Simulation summary

Compound, Symmetry, Case, Method, Mean distance to the nearest neighbour [Å], Distance between the film's outermost nuclei [Å], Shortest distance between two atoms [Å]
HfNbCN (11-20), R3m, 4.7 Å thick film, LDA, 2.139, 3.204, 2.096
wurtzite AlN, P63mc, "(10-10) surface, 10.8 Å film", PBEsol, 1.846, 8.937, 1.775
orthorhombic platinum monogermanide (010), -, 3.7 Å thick film, PBEsol, 2.534, 2.853, 2.534
In3GaAlP5 (11-20), R3m, 6.1 Å thick film, r2SCAN, 2.412, 4.661, 2.312
Sc4AlN5 (100), C2/m, 13.5 Å thick film, PBEsol, 2.080, 12.18, 1.873
GaAl3Sb4, R3m, "(11-20) surface, 8.7 Å film", PBEsol, 2.654, 7.168, 2.630
AuCuSn2 (11-20), P-6m2, 4.3 Å thick film, PBE, 2.613, 2.808, 2.465
Y2Sc2Si3 (11-20), P-6m2, 11.8 Å thick film, PBEsol, 2.634, 10.27, 2.494